Compound  Space group  Functional  Result
Sr12RhPd6  R-3  r2SCAN meta-GGA  mean Bader charge on strontium atoms 1.20 e; mean Bader charge on rhodium atoms -2.38 e; mean Bader charge on palladium atoms -2.01 e
PdRhTe$_6$  No. 148  r2SCAN+rVV10  average QTAIM atomic volume of Pd 18.4 Å3; average QTAIM atomic volume of Rh 17.8 Å3; average QTAIM atomic volume of Te 27.5 Å3
LaRhPt$_2$  No. 166  r2SCAN meta-GGA  hyperbolic bandwidth 0.00 eV; average interband ε₂ between 800 and 2500 nm 48
ZrTi$_2$Zn$_9$  No. 166  r2SCAN meta-GGA  Zr 4d orbital occupancy per atom 3.7; DOS-weighted average of E − E$_F$ over occupied Zr 4d states -1.87 eV; Ti 3d orbital occupancy per atom 3.2; DOS-weighted average of E − E$_F$ over occupied Ti 3d states -1.27 eV; Zn 3d orbital occupancy per atom 10; DOS-weighted average of E − E$_F$ over occupied Zn 3d states -7.71 eV